Calculations on K2BaIrO5 [Immm] with DFT-r2SCAN yield a mean atomic volume of 16 Å^3/atom. Calculations on MgCu2SiSSe3 [Cm] (Cm ordering, 50% unlike pairs) with r2SCAN+D4 yield a mean atomic volume of 21 Å^3/atom. With DFT-PBEsol, we obtain for ScPb2TaO6 [P4/mcc] a mean atomic volume of 13 Å^3/atom. With MACE-MPA-0 (machine-learned potential), we obtain for Fe2PtPd3Ir2 [Pmmm] a mean atomic volume of 15 Å^3/atom.